First-principles data

r2SCAN meta-GGA predicts that interstitial hydrogen near the interfaces of SiO2 with the two polar faces of GaN (Ga-face (0001) GaN against a-SiO2, interface 1, 1.8 Å into the amorphous side, neighbours 1 O (charge +1) or 1 Si (charge -1)) (remark: one site in one model; one charge is only metastable; includes a wider rearrangement of the stack; the H stays a proton, with its electrons on the stack's own atoms; its depth differs with its charge; the same calculation in HSE06 missed its lab check) has a transition level above valence band of GaN (+1/0) of 2.71 eV.